Calculations on monoclinic Hg6MgZnS6Se2 (space group Cm, monoclinic) with LDA (remark: doubtful: it includes the strain energy of another functional's geometry) yield an E_mix (ref. Hg3ZnS3Se and Hg3MgS3Se, both Pm) of 0.549 meV per atom.